Computed values

When a surface Zr atom (bonded to 6 O, and to N of the adsorbate; 1.1 Å below the adsorbate-free surface's top heavy atom) beside intact adsorbed NH3 on bare monoclinic ZrO2(-111) (coverage 0.75 per nm²) is calculated with r2SCAN+rVV10, the Zr-O bond length (min) is 2.09 Å, the longest Zr-O bond distance is 2.31 Å and the bond length between surface Zr and adsorbate N is 2.38 Å.